Computed values

thermal ALD of TiSi2 on Si/Ti-terminated C54-TiSi2(131) (axes a < b < c) from TiCpCl3, then SiH3CH3, doses: 10 Pa for 2 s then 100 Pa for 10 s, with 5 s purges by a mean-field microkinetic model on rev-vdW-DF2 (worse than guessing on published processes) (remark: this model missed its lab check; the model has no sink for the precursor's carbon, so any that stays limits growth; saturation is unsure, as dense layers rebuild the surface; no growth of TiSi2, with solid SiC favoured; that may be false, as this functional puts deposition too far uphill) => net per-cycle Si growth at 100 °C 0.00 atoms/nm², net per-cycle Ti growth at 100 °C 0.00 atoms/nm², net per-cycle Si growth at 200 °C 0.00 atoms/nm², net per-cycle Ti growth at 200 °C 0.00 atoms/nm², net per-cycle Si growth at 300 °C 0.00 atoms/nm², net per-cycle Ti growth at 300 °C 0.00 atoms/nm²
HZO (HfZrO4) (Pc), complex formed by Al substituting for Hf and N substituting for O, polar orthorhombic phase, Hf and Zr in alternate (001) planes, charge +3, at a 3-fold site of O, C1 symmetry, atom: the defect's Al, with 4 O, 1 N, 1 Hf and 1 Zr as neighbours by r²SCAN => highest single-atom vibrational wavenumber with all other atoms frozen 564 cm^-1, middle principal Einstein frequency of the atom with the rest of the lattice held fixed 471 cm^-1, lowest vibrational wavenumber from the single-atom partial Hessian (all other atoms frozen) 376 cm^-1
SiH3Cl* → SiH3* + Cl* on the Ni-terminated (100) surface of δ-Ni2Si (b < a < c setting) with 2.9 CH2CHCH2/nm² preadsorbed, surface cell area 1.05 nm² by rev-vdW-DF2 (remark: this method missed its lab check on clean surfaces' barriers; the layer rearranges into a higher form than its reference, and a lower one may exist; the barrier may be too high, as the path starts above the reactants' lowest state; the barrier may be too low, as DFT didn't follow the whole path) => Ea from the adsorbed reactant 0.90 eV, activation energy of the reverse reaction from the separately adsorbed products 1.17 eV
O_i point defect near the interface of a-HfO2 on a-InGaZn4O7, position 0.1 Å into a-InGaZn4O7 from interface 2, 2 O nearest neighbours at charge +2, 1 Ga + 1 Hf + 1 Zn nearest neighbours at charge -2 by HSE06 (remark: one site in one model; a metastable level; not converged with the cell's size; this method missed its lab check) => thermodynamic transition level ε(-1/-2) relative to the valence band maximum of amorphous InGaZn4O7 1.20 eV, EC − Et (-1/-2, a-InGaZn4O7) 1.27 eV, thermodynamic transition level ε(-1/-2) relative to the valence band maximum of amorphous HfO2 1.22 eV, EC − Et (-1/-2, a-HfO2) 4.34 eV
amorphous oxide of Ga and Zn in the atomic ratio 1:1, O atom (bonded to 1 Ga and 2 Zn; 3.81 Å from the defect) at an O vacancy with one H 3.9 Å away (charge -1; as H on metal; the missing O was bonded to 3 Ga; the metals nearest to the vacant site are Ga at 1.3 Å, Ga at 1.5 Å, Zn at 1.8 Å, Zn at 3.2 Å and Zn at 3.3 Å) by r²SCAN (remark: not checked against measurements; a learned potential made the glass; metals trap two of the electrons; without the cell's charged background, about 0.2 eV higher per unit of positive charge; with the core hole its sign may differ) => initial-state chemical shift of the O 1s binding energy from its mean in the defect-free film -0.65 eV, initial-state ΔBE(O 1s) vs. the same atom without the defect 0.09 eV
gaseous PbOCl, name: chlorooxolead by G0W0@ωB97X-D3(BJ)//ωB97X-D3(BJ) (remark: not checked against measurements) => binding energy of occupied level 7, counted from the highest, with levels of like energy grouped 11.9 eV, binding energy of occupied level 8, counted from the highest, with levels of like energy grouped 12.0 eV, binding energy of occupied level 9, counted from the highest, with levels of like energy grouped 12.4 eV, binding energy of occupied level 10, counted from the highest, with levels of like energy grouped 13.8 eV, binding energy of occupied level 11, counted from the highest, with levels of like energy grouped 16.7 eV, binding energy of occupied level 12, counted from the highest, with levels of like energy grouped 24.1 eV
reaction of GeH4 with HBr to form GeH3Br and H2 in the gas phase by ωB97X-D3(BJ) => Ge-Br distance (new bond, first product) 2.30 Å, Mayer bond order (MBO) of the newly formed Ge–Br bond in the first product 1.01, Hirshfeld atomic charge of germanium in product 1 0.30 e, length of the hydrogen–hydrogen bond formed in the second reaction product 0.76 Å, Mayer bond order (MBO) of the H–H bond formed in the second product 1.00
bilayer of GaSe-type GaInS2 (S-In-Ga-S from the bottom) on GaSe in AbbA AbbA stacking, stacking sequence read from the bottom up, capital letters denote anions, lattice-matched by strain by r²SCAN+rVV10 (remark: not checked against measurements) => sliding energy measured from the AbbA BccB registry 66.72 meV per unit cell, perpendicular distance between facing atomic planes of neighbouring layers 3.842 Å, potential step ΔV (upper minus lower vacuum) 343.3 mV
baddeleyite-type hafnium oxide, complex formed by Nb substituting for Hf and an interstitial F atom, charge -1, spin 1/2, about C1 symmetry, nucleus: Nb with 7 O at 2.02 to 2.35 Å and 1 F at 2.50 Å, part of the defect and with the most spin by HSE06 => Voronoi spin population of the atom 0.800 electrons, atomic s spin population ρs (PAW sphere) 0.005 electrons, p-orbital spin population in the atom's PAW sphere 0.006 electrons, integrated d spin density inside the atomic PAW sphere 0.773 electrons
amorphous In-Ga oxide (In:Ga = 1:2), O atom (bonded to 1 In and 2 Ga; 3.98 Å from the defect) at an O vacancy holding two H (charge 0; as two H on metals; the missing O was bonded to 2 In and 1 Ga; nearest metals Ga at 1.9 Å, Ga at 2.7 Å, In at 2.9 Å, Ga at 3.2 Å and In at 3.3 Å) by r²SCAN (remark: such values missed their lab check; a learned potential made the glass) => ¹⁷O NMR quadrupolar coupling parameter C_Q 5.92 MHz, ηQ 0.32
W/Ti(0001) (single adatom, 1.5% biaxial tensile strain) by r²SCAN+rVV10 (remark: not checked against measurements; functionals disagree on its spin) => minimum activation energy for surface diffusion by hopping 0.120 eV, exchange diffusion barrier with a surface atom 0.837 eV
Si(111) with a monolayer of H (one on each outermost Si atom), etch step (*Si)2SiBr2 → the surface without it + SiBr2(g) (SiBr2 leaving; once the site has reacted with 1 HBr), 1.15 nm² surface cell by HSE06-D3(BJ)//r²SCAN+rVV10 (remark: its k-points omit Γ, so the gap may be too wide) => theoretical Eg of the thin slab before reaction, surface states included 1.91 eV, energy of the highest occupied state of the initial slab, referenced to vacuum -5.64 eV, lowest unoccupied orbital energy of the initial slab on the absolute vacuum scale -3.73 eV, theoretical HOMO–LUMO gap of the thin slab after the step (including surface states, any gaseous product removed) 1.09 eV, position of the slab's highest occupied electronic level after the step and loss of any gaseous product (vacuum level set to zero) -5.20 eV, lowest unoccupied energy level of the slab relative to vacuum after the reaction step and removal of any gaseous product -4.11 eV